PdRb2O2 (space group Cmc21, No. 36) by r2SCAN => lowest optical phonon at the zone centre (negative if imaginary) 18.37 cm⁻¹
Ga4InP5 (space group R3m, No. 160), -2% uniaxial deformation along [0001] by PBEsol => lowest optical phonon at the zone centre (negative if imaginary) 45.91 cm⁻¹
Al7P2As3Sb2 (space group R3m), -1.5% biaxial strain in the (10-10) plane by PET-MAD-S 1.6 (machine-learned potential) => lowest optical phonon at the zone centre (negative if imaginary) 35.64 cm⁻¹
Al2Ga4PSb5 (space group P3m1, No. 156) by MACE-MPA-0 (machine-learned potential) => lowest optical phonon at the zone centre (negative if imaginary) 30.38 cm⁻¹
tritin tetraoxide (space group Pbam, No. 55) by PBEsol => lowest optical phonon at the zone centre (negative if imaginary) 56.24 cm⁻¹, mean lattice thermal conductivity at 300 K 4.338 W/(m K), mean lattice thermal conductivity at 300 K with a single isotope of each element 4.388 W/(m K)
orthorhombic perovskite potassium niobium oxide by PBEsol => lowest optical phonon at the zone centre (negative if imaginary) -49.67 cm⁻¹, mean electronic relative permittivity 5.551, long-wavelength refractive index (mean over directions) 2.356; vs observed: electronic permittivity = 4.69, refractive index = 2.33 (at 633 nm)
Ni2Y2Mg (space group Immm, No. 71), at 1.5 GPa by HSE06 => lowest optical phonon at the zone centre (negative if imaginary) 119.4 cm⁻¹
Zn3CoN (space group P4/mmm), -1% uniaxial strain along [001] by r2SCAN => lowest optical phonon at the zone centre (negative if imaginary) -122.2 cm⁻¹
InMn2C2 (space group Cmmm, No. 65) by r2SCAN (remark: not the ground state; doubtful) => lowest optical phonon at the zone centre (negative if imaginary) 54.76 cm⁻¹
InAuSb2 (space group P3m1) by PBEsol => lowest optical phonon at the zone centre (negative if imaginary) 25.79 cm⁻¹
In2Ga5P7 (space group R3m) by r2SCAN => lowest optical phonon at the zone centre (negative if imaginary) 39.45 cm⁻¹, mean lattice thermal conductivity at 300 K 36.80 W/(m K), lattice thermal conductivity across the c axis at 300 K 43.19 W/(m K), lattice thermal conductivity along the c axis at 300 K 24.03 W/(m K), mean lattice thermal conductivity at 300 K with a single isotope of each element 38.27 W/(m K)
Zn3HgS3Te (space group R3m, No. 160) by Stillinger-Weber (force field) => lowest optical phonon at the zone centre (negative if imaginary) 40.89 cm⁻¹
BaPd2Sn (space group R-3m), on the lattice of BaRh2Sn by r2SCAN => lowest optical phonon at the zone centre (negative if imaginary) 57.38 cm⁻¹
titanium (space group P6/mmm, No. 191), -2.4% uniaxial deformation along [1-100] by spline MEAM (force field) => lowest optical phonon at the zone centre (negative if imaginary) 141.2 cm⁻¹
InKC2O6 (space group R-3, No. 148) by r2SCAN => lowest optical phonon at the zone centre (negative if imaginary) 106.4 cm⁻¹, mean electronic relative permittivity 2.611, long-wavelength refractive index (mean over directions) 1.616, birefringence (extraordinary less ordinary index) -0.221
K2RbBiF6 (space group R3), +2% biaxial strain in the (11-20) plane by r2SCAN => lowest optical phonon at the zone centre (negative if imaginary) 77.79 cm⁻¹, mean electronic relative permittivity 2.092, long-wavelength refractive index (mean over directions) 1.446